Computed values

Calculations on Bi₂RuAlO₆ in P4/mmm (on the lattice of Bi2RuFeO6) with PBEsol yield a calculated electronic band gap of 0.0 eV.

Calculations on a two-dimensional crystal of Al₆Se₅S with PBEsol yield an electron affinity (EA) of 4.0 eV.